KNa2VO4 [I-42m] / DFT-r2SCAN / electron effective mass: 2.38 electron masses
Al$_2$Se$_5$ [C2/m, no. 12], ultrathin sheet, 4 layers thick / rVV10 / electron affinity: 4.23 eV
Yb2NbAsO8 [I-4m2] / MGGAC / hole mass (harmonic mean over directions): 7.087 m_e
InGa3As4 [Pmm2] / HISS / computed widest gap near the Fermi level: 1.282 eV / computed gap between filled and empty levels: 1.282 eV; vs experimental value: In0.25Ga0.75As (alloy, F-43m): band gap = 1.18 eV (film, strained on GaAs, optical measurement)
HfVS$_2$Se$_2$ [Cm, no. 8] / PET-OMat-S (machine-learned potential) (remark: doubtful: it includes the strain energy of another functional's geometry) / formation energy: -1.05 eV per atom
(101) RuNi$_2$Al$_3$ surface [P4/mmm, no. 123], slab thickness = 11.2 Å / rMS-RPBEl (remark: doubtful: it includes the strain energy of another functional's geometry) / surface energy: 2.60 J/m²
Ba$_2$LaNbO$_6$ [C2/m, no. 12], O-site As (5-fold site), substitution level 1/24 / DFT-PBEsol / net spin moment of the cell: 1 μB / largest spin moment on one atom: 0.415 μB
(100) Ca$_2$Ag surface [I4/mcm, no. 140], slab thickness = 14.8 Å / DFT (LDA) / density of states within about 0.2 eV of the Fermi level: 0.781 states/eV per atom
W$_2$Mo$_5$CrN$_8$ [P3m1, no. 156], N-site P (site 2 of 8), 12.5% P substitution / DFT-PBEsol / density of states within about 0.4 eV of the Fermi level: 0.467 states/eV per atom
PuCl$_3$ (plutonium trichloride) [P6$_3$/m, no. 176], (0001) surface plane, slab thickness = 8.3 Å / MS0 / magnetic moment: 1.25 μB per atom
AgCd$_2$AlS$_4$ [I-42m, no. 121] / HSE03 / computed smallest direct gap: 2.295 eV
cubic barium zirconate / DFT-HSE06 / computed widest gap near the Fermi level: 4.567 eV / computed gap between filled and empty levels: 4.567 eV; vs experimental value: band gap = 5.3 eV (cubic perovskite)
GaAl$_2$PSb$_2$ [P3m1, no. 156], Al-site In (next to 4 Sb), substitution level 1/18 / DFT-r2SCAN / lattice constant a: 4.219 Å / lattice constant c: 10.33 Å / mean distance from the doped site to its 4 nearest neighbours: 2.753 Å / change in volume per atom: 0.733 %
(010) TmSeO$_3$Cl surface [Pnma, no. 62], slab thickness = 6.9 Å / DFT-HSE06 / computed band gap: 4.51 eV
Ca2PbBr6, neutral Br vacancy (next to 1 Ca and 2 Pb) in a sheet, 27-atom cell / GAM / computed widest gap near the Fermi level: 2.041 eV / computed gap between filled and empty levels: 0.505 eV
In5Ga3P4As4 [R3m], Si substituting for P (site 3 of 4), 1 in 12 / MACE-MPA-0+D3(BJ) (machine-learned potential) / substitution energy: 1.27 eV
Ni6V6O19Cl2 [P1], far pair / DFT-r2SCAN (remark: doubtful) / computed widest gap near the Fermi level: 0.955 eV / computed gap between filled and empty levels: 0.421 eV
(001) VGe$_2$O$_6$ surface [C2/c, no. 15], slab thickness = 5.2 Å / DFT-HSE06 / largest spin moment on one atom: 0.166 μB
Ca$_2$YAgSe$_4$ [P2/m, no. 10], Se-site As (next to 2 Ag, 3 Ca and 1 Y), substitution level 1/16 / DFT-HSE06 (remark: doubtful: the run may have ended in a false, metastable or unconverged electronic or spin state) / computed widest gap near the Fermi level: 0.804 eV / net spin moment of the cell: 0.500 μB / largest spin moment on one atom: 0.128 μB
wurtz-stannite copper zinc silicon sulfide, Zn-site Te, substitution level 1/4 / DFT-PBEsol / computed widest gap near the Fermi level: 0.686 eV / computed gap between filled and empty levels: 0.686 eV; vs experimental value: undoped Cu2ZnSiS4 (wurtz-stannite, Pmn21): band gap = 2.97 eV (300 K, indirect)
Rh$_{14}$CuAl [P4/mmm, no. 123], neutral Rh vacancy (site 5 of 5), 32 atoms/cell / DFT-PBEsol / density of states within about 0.4 eV of the Fermi level: 1.303 states/eV per atom
(11-20) Li$_3$CuCl$_4$ surface [R3m, no. 160], slab thickness = 3.8 Å / DFT-r2SCAN / surface energy: 0.22 J/m²
EuVO4 [I41/a], (001) surface, 5.7 Å film / DFT-HSE06 / magnetic moment: 1.00 μB per atom
(110) ZrNH surface [F-43m, no. 216], slab thickness = 3.5 Å / DFT-HSE06 / computed smallest direct gap: 3.901 eV